First-principles data

| crystal | space group | case | method | result |
|---|---|---|---|---|
| Li2SeCl6 | P1 | gap: HSE06, wavelength: 589, thickness: 500 | r2SCAN+rVV10 with independent particles and HSE06's gap | high-frequency dielectric constant ε_∞ in the independent-particle approximation 4.60 |
| ordered TcSe0.5S1.5 | P-1 | - | r²SCAN | total magnetic moment per atom 0.00 μB/atom |
| CaRhBe4Ge2 | P4/mmm | - | r²SCAN | volume 14.5 Å^3/atom |
| Ca2AuSb | Fm-3m | - | PET-OMAD, quasi-harmonic to first order (on a structure that the potential relaxed and DFT didn't) | α_L (directional avg., 300 K, ML potential) 24.3 ×10⁻⁶ K⁻¹; average Grüneisen parameter at 300 K from a machine-learning potential 2.17; a-axis CTE at 300 K (MLIP) 24.3 ×10⁻⁶ K⁻¹; linear thermal expansion coefficient along the b axis at 300 K from a machine-learned potential 24.3 ×10⁻⁶ K⁻¹; linear thermal expansion coefficient α_c at 300 K calculated with a machine learning interatomic potential 24.3 ×10⁻⁶ K⁻¹ |